Calculated properties

r2SCAN+rVV10 run on cubic Sc3InN (111)/hexagonal AlN (0001)A finished: shortest nearest-neighbor distance across the interface = 2.02 angstrom, potential step due to the interface dipole = -1.17 eV